ferroelectric orthorhombic HfO2, F_O–Sr_Hf pair, charge 0, spin 1/2, on the O site with 3 Hf at a mean 2.10 Å, about C1 symmetry, nucleus: O with 1 O at 2.07 Å and 4 Hf at 2.17 to 2.33 Å, 2.07 Å from the atom with the most spin by HSE06 (remark: this charge is never the stable one; the electron may be partly the host's own) → ¹⁷O A_iso -77.4 MHz, anisotropic ¹⁷O hyperfine coupling constant b (A∥ = a + 2b) -59.0 MHz, ¹⁷O CQ -5.49 MHz, quadrupolar asymmetry parameter ηQ 0.31, Voronoi atomic spin population ρ 0.356 electrons, spin-up minus spin-down s occupation in the atom's PAW sphere 0.012 electrons
beta-Ga2O3 (C2/m), C on O's site next to Cl on O's site, charge 0, spin 1/2, on the O site with 3 Ga at a mean 1.91 Å and the O site with 4 Ga at a mean 2.01 Å, about Cs symmetry, nucleus: O with 3 Ga at 1.83 to 1.96 Å, 2.98 Å from the atom with the most spin, mean of 2 alike by r2SCAN on HSE06 geometries (remark: this charge is never the stable one; in a test radical the isotropic part was over 25% off the all-electron value) → ¹⁷O A_iso -25.5 MHz, anisotropic ¹⁷O hyperfine coupling constant b (A∥ = a + 2b) -6.71 MHz
monoclinic ZrO2 (P21/c, No. 14), Al_Zr–N_O pair, charge -1, spin 1/2, on the O site with 3 Zr at a mean 2.09 Å, about C1 symmetry, nucleus: O with 3 Zr at 2.05 to 2.16 Å, 2.82 Å from the atom with the most spin by HSE06 (remark: this charge is never the stable one) → ¹⁷O A_iso -10.7 MHz, anisotropic ¹⁷O hyperfine coupling constant b (A∥ = a + 2b) -4.98 MHz, ¹⁷O CQ 0.75 MHz, quadrupolar asymmetry parameter ηQ 0.78, Voronoi atomic spin population ρ 0.030 electrons, spin-up minus spin-down s occupation in the atom's PAW sphere 0.001 electrons
ordered Hf0.5Zr0.5O2 (Pc, No. 7), C_O–C_O pair, polar orthorhombic phase, Hf and Zr in alternate (001) planes, charge -1, spin 1/2, on the O site with 2 Hf and 2 Zr at a mean 2.19 Å and the O site with 2 Hf and 2 Zr at a mean 2.19 Å, about C1 symmetry, nucleus: O with 2 Hf at 2.06 to 2.13 Å and 1 Zr at 2.16 Å, 4.56 Å from the atom with the most spin by PBEsol on HSE06 geometries (remark: this charge is never the stable one) → ¹⁷O A_iso -6.09 MHz, anisotropic ¹⁷O hyperfine coupling constant b (A∥ = a + 2b) -1.27 MHz, ¹⁷O CQ 1.54 MHz, Voronoi atomic spin population ρ 0.009 electrons